| crystal | symmetry | method | remark | E_form [eV atom⁻¹] |
|---|---|---|---|---|
| YZr2Rh4Zn | R-3m | PET-MAD-S 1.6 (machine-learned potential) | - | -0.84 |
| CrFe₂Ni₅ | I4/mmm | optB86b-vdW | doubtful: it includes the strain energy of another functional's geometry | -0.01 |
| AuNi₂IO₆ | R3 | HSE06 | doubtful | -0.51 |
| Mg₃Sn₅ | Pmmm | LDA | - | -0.12 |
| ScZrNO₂ | Imma | PBEsol | - | -2.66 |
| La₆C₂InSb | Fm3̄m | r2SCAN | - | -0.64 |
| NbCo4Ge3 | I4/mmm | PBEsol | - | -0.19 |
| PdPtAu₇ | P3̄1m | MS1 | doubtful: it includes the strain energy of another functional's geometry | 0.00 |